Simulation summary

| crystal | space group | case | theory | result |
|---|---|---|---|---|
| alpha-Zn<sub>3</sub>P<sub>2</sub> | - | +2.4% strain along the [001] axis, no transverse cell relaxation | PBEsol | energy difference ΔE with respect to the unstrained lattice 3.240 meV/atom; tension-positive uniaxial stress 2.841 GPa |
| La2Rh3Hg | R-3m | - | r²SCAN | mean density of states in a window of roughly ±0.2 eV centred on E<sub>F</sub> 0.645 states/eV per atom; Voigt–Reuss–Hill shear modulus 35.52 GPa; Young's modulus (Voigt–Reuss–Hill average) 97.05 GPa; elastic stiffness coefficient c<sub>11</sub> 169.8 GPa; elastic stiffness coefficient c<sub>12</sub> 69.39 GPa; elastic stiffness coefficient c<sub>13</sub> 106.3 GPa |
| orthorhombic Pt<sub>2</sub>NiAl<sub>3</sub> | Ibam | - | HSE06 | mean density of states in a window of roughly ±0.4 eV centred on E<sub>F</sub> 0.337 states/eV per atom |
| NbMnNi2 | I4/mmm | - | MACE-MPA-0 (machine-learned potential) | formation energy per atom -0.2 eV per atom |
| orthorhombic ordered Sn<sub>0.5</sub>Ge<sub>0.5</sub>Se | Pmn2<sub>1</sub> | - | rev-vdW-DF2 | hole effective mass (harmonic mean over directions) 0.226 m0 |
| Na2Al2SeS3 | C2 | - | r²SCAN | formation energy per atom -1.4 eV per atom |
| SrMg2Nb2O8 | R3m | - | PBEsol+U | theoretical energy band gap 3.6 eV |
| TaW5Nb | Fmm2 | - | PBEsol | B<sub>0</sub> 284 GPa |